Calculated properties

Calculations on Pb$_3$Si$_5$ in Cm, no. 8 with PET-MAD-S 1.6 (machine-learned potential) (remark: without LO-TO splitting) yield a top optical phonon of 489 cm-1.
Calculations on TiPtSi in Pnma, no. 62 (+2% biaxial strain in the (010) plane, other dimensions held) with PBEsol yield a mean distance to the nearest neighbour of 2.501 Å, a shortest distance from Si to its first shell of neighbours of 2.420 Å and a longest distance from Si to its first shell of neighbours of 2.783 Å.